Calculated properties

a-ZnO-HfO2-Al2O3 (26.2 mol% HfO2 and 4.7 mol% Al2O3, balance ZnO) / r2SCAN+rVV10 (remark: a learned potential made the glass) / density: 6.651 g/cm³ / Young's modulus: 108 GPa / mean coordination of the cations: 4.70 / mean bond length: 2.007 Å / formation energy: -2.40 eV/atom
a-Hf0.42La0.3Al0.28O1.37N0.22 / r2SCAN with HSE06's shift (remark: a learned potential made the glass) / calculated Tauc gap: 4.40 eV / refractive index at 633 nm: 2.056
a-SiO2-B2O3-Al2O3 (16.8 mol% B2O3 and 12.3 mol% Al2O3, balance SiO2) / r2SCAN with HSE06's shift (remark: a learned potential made the glass) / calculated Tauc gap: 7.28 eV / refractive index at 633 nm: 1.473
a-Si0.79Sr0.14Ba0.07O0.3N / r2SCAN with HSE06's shift (remark: a learned potential made the glass) / calculated Tauc gap: 4.37 eV / refractive index at 633 nm: 1.934
a-SnO2-WO3-ZnO (16 mol% WO3 and 13 mol% ZnO, balance SnO2) / r2SCAN+rVV10 (remark: a learned potential made the glass) / density: 6.573 g/cm³ / Young's modulus: 107 GPa / mean coordination of the cations: 5.60 / mean bond length: 2.026 Å / formation energy: -1.82 eV/atom
a-Al2O3-SiO2-HfO2 (26.6 mol% Al2O3 and 25.3 mol% HfO2, balance SiO2) / r²SCAN (remark: a learned potential made the glass) / static dielectric constant: 7.68
amorphous Hf51Ta36Al13 oxide / r2SCAN+rVV10 (remark: a learned potential made the glass) / density: 8.153 g/cm³ / Young's modulus: 121 GPa / mean coordination of the cations: 5.98 / mean bond length: 2.035 Å / formation energy: -3.38 eV/atom
a-Al2O3-HfO2-SrO (33.5 mol% SrO and 24.2 mol% Al2O3, balance HfO2) / r2SCAN+rVV10 (remark: a learned potential made the glass) / density: 5.831 g/cm³ / Young's modulus: 109 GPa / mean coordination of the cations: 5.59 / mean bond length: 2.159 Å / formation energy: -3.44 eV/atom
a-Si0.74Y0.26O1.73N0.09 / r²SCAN (remark: a learned potential made the glass) / formation energy: -3.003 eV/atom
a-La0.54Hf0.24Al0.22O0.68N0.63 / r²SCAN (remark: a learned potential made the glass) / static dielectric constant: 24.9
a-ZnO-MgO-SnO2 (24 mol% MgO and 24 mol% SnO2, balance ZnO) / r²SCAN (remark: a learned potential made the glass) / static dielectric constant: 13.6
a-La2O3-Nb2O5-SiO2-TeO2 (29 mol% Nb2O5, 27.4 mol% SiO2 and 11.3 mol% TeO2, balance La2O3) / r2SCAN with HSE06's shift (remark: a learned potential made the glass) / calculated Tauc gap: 4.48 eV / refractive index at 633 nm: 2.013
amorphous Co60B20Ta11Cr9 / r²SCAN (remark: a learned potential made the glass) / density: 9.703 g/cm³ / mean coordination: 12.0 / mean bond length: 2.470 Å / formation energy: 0.0129 eV/atom
a-ZnO-In2O3-MgO (33.9 mol% MgO and 17 mol% In2O3, balance ZnO) / r2SCAN with HSE06's shift (remark: a learned potential made the glass) / refractive index at 633 nm: 2.011
amorphous Al38Hf32Sc16Ta14 oxide / r²SCAN (remark: a learned potential made the glass) / static dielectric constant: 15.7
a-S63As37 / r2SCAN with HSE06's shift (remark: a learned potential made the glass) / refractive index at 1550 nm: 2.422
a-Nb2O5-HfO2-Ta2O5 (37.4 mol% HfO2 and 6.5 mol% Ta2O5, balance Nb2O5) / r²SCAN (remark: a learned potential made the glass) / static dielectric constant: 21.6
a-Si0.68N0.12H0.2 (2.412 g/cm3) / r2SCAN+rVV10 (remark: a learned potential made the glass) / Young's modulus: 114 GPa / mean coordination: 3.88 / mean bond length: 2.193 Å / formation energy: 0.0121 eV/atom / pressure: 3.7 GPa
amorphous In48Ga28Zn24 oxide / r2SCAN+rVV10 (remark: a learned potential made the glass) / density: 6.192 g/cm³ / Young's modulus: 105 GPa / mean coordination of the cations: 5.01 / mean bond length: 2.059 Å / formation energy: -1.79 eV/atom
amorphous In73Zn27 oxide / r2SCAN+rVV10 (remark: a learned potential made the glass) / density: 6.569 g/cm³ / Young's modulus: 99.7 GPa / mean coordination of the cations: 5.20 / mean bond length: 2.117 Å / formation energy: -1.71 eV/atom
amorphous Ge46Ga12Sb11Se31 / r2SCAN+rVV10 (remark: a learned potential made the glass) / density: 5.099 g/cm³ / Young's modulus: 47.8 GPa / mean coordination: 3.44 / mean bond length: 2.522 Å / formation energy: -0.0957 eV/atom
amorphous TiO2/Al2O3-doped HfO2 (17.4 mol% TiO2 and 2.6 mol% Al2O3) / r2SCAN+rVV10 (remark: a learned potential made the glass) / density: 8.552 g/cm³ / Young's modulus: 154 GPa / mean coordination of the cations: 6.31 / mean bond length: 2.076 Å / formation energy: -3.65 eV/atom
a-Al2O3-HfO2-TiO2 (36.1 mol% HfO2 and 13.5 mol% TiO2, balance Al2O3) / r²SCAN (remark: a learned potential made the glass) / static dielectric constant: 13.3
a-Ge41Te25S21Sb13 / r2SCAN with HSE06's shift (remark: a learned potential made the glass; this method failed a lab check: Tauc gap, between like materials) / calculated Tauc gap: 0.464 eV
a-Si0.6C0.13H0.27 (1.908 g/cm3) / r2SCAN+rVV10 (remark: a learned potential made the glass) / Young's modulus: 72.9 GPa / mean coordination: 3.91 / mean bond length: 2.273 Å / formation energy: 0.197 eV/atom / pressure: -1.6 GPa
a-HfO2-ZrO2-Al2O3-Sc2O3 (27.3 mol% ZrO2, 6.6 mol% Al2O3 and 2.7 mol% Sc2O3, balance HfO2) / r2SCAN with HSE06's shift (remark: a learned potential made the glass) / calculated Tauc gap: 5.38 eV / refractive index at 633 nm: 2.077
a-Al2O3-ZrO2 (33.3 mol% Al2O3, balance ZrO2) / r2SCAN with HSE06's shift (remark: a learned potential made the glass) / calculated Tauc gap: 5.37 eV / refractive index at 633 nm: 1.969
a-Y2O3-ZrO2 (34.2 mol% Y2O3, balance ZrO2) / r²SCAN (remark: a learned potential made the glass) / static dielectric constant: 21.5
a-Te53Ge25Ga22 / r²SCAN (remark: a learned potential made the glass) / static dielectric constant: 18.8
amorphous Ag15Ge9Te56S20 / r2SCAN with HSE06's shift (remark: a learned potential made the glass) / refractive index at 1550 nm: 4.484
a-Te38Si32Sb30 / r2SCAN with HSE06's shift (remark: a learned potential made the glass) / refractive index at 1550 nm: 4.261
amorphous Si25Se54S21 / r2SCAN+rVV10 (remark: a learned potential made the glass) / density: 3.104 g/cm³ / Young's modulus: 10.6 GPa / mean coordination: 2.50 / mean bond length: 2.252 Å / formation energy: -0.352 eV/atom